Computed values

- bare Cu(111) vs. a-SiO2 (4.1 OH/nm²), initial uptake of MoCl5 after the inhibitor bis(dimethylamino)dimethylsilane (100 Pa; a layer with a one-molecule gap in each cell wherever it stays), precursor supplied at 10 Pa: transition-state theory on r²SCAN+rVV10 (no better than guessing on published processes) (remark: this method missed its lab check on sticking probabilities; first steps on ideal surfaces, not a film's selectivity; one patch of a glass that a learned potential made; the slab has a lower form; this approach missed its lab check on selectivity) log10 of the uptake selectivity for Cu(111) over SiO2 (ratio of rates) at 250 °C 4.9